Calculated properties

Within HSE06, Mo substituting for Nb (15-fold site) in Nb4Cu3 (Cmmm) (1 in 16) is found to have a DOS within ~0.4 eV of E_F of 0.678 states/eV per atom. Within HSE06, LiZrMn2Se6 (P-3m1) is found to have a DOS within ~0.4 eV of E_F of 0.239 states/eV per atom, a spin polarization near the Fermi level of 96.16 % and a largest on-site spin moment of 4.054 μ_B. Ru2Al3 (I4/mmm) was studied in r2SCAN+SOC, where its DOS within ~0.4 eV of E_F equals 0.293 states/eV per atom. TiNbWN3 (P3m1) was studied in SCAN, where its DOS within ~0.4 eV of E_F equals 0.277 states/eV per atom. Within LDA, a Ge-for-Si substitution (Ge_Si) in Ti6GaSi (P-6m2) (1 in 6) is found to have a DOS within ~0.4 eV of E_F of 1.024 states/eV per atom. Within HISS, Ag8Sn3 (C2/m) is found to have a DOS within ~0.4 eV of E_F of 0.247 states/eV per atom. Within LAK, a neutral Ru-on-Ga antisite defect (Ru_Ga) in RuGa (P4/mmm) (under -1.5% of biaxial strain in the (001) plane, 32-atom cell) is found to have a DOS within ~0.4 eV of E_F of 0.824 states/eV per atom. A neutral Al interstitial (Al_i) in Ca2Zn4AlGe3 (P-4m2) (40-atom cell) was studied in PBEsol, where its DOS within ~0.4 eV of E_F equals 0.234 states/eV per atom. Within PBEsol, a neutral missing Pb atom (v_Pb) in La5Pb3S (P63/mcm) (36-atom cell) is found to have a DOS within ~0.4 eV of E_F of 0.885 states/eV per atom. MnPdNiAu (I-4m2) was studied in PBEsol, where its DOS within ~0.4 eV of E_F equals 0.925 states/eV per atom and its largest on-site spin moment equals 3.720 μ_B. Within r²SCAN, Nb8RuAl3C4 (Imm2) is found to have a DOS within ~0.4 eV of E_F of 0.389 states/eV per atom. Within HSE06+D3(BJ), a Sb-for-S substitution (Sb_S) in TiPt2SSe5 (P3m1) (1 in 4) is found to have a DOS within ~0.4 eV of E_F of 0.191 states/eV per atom.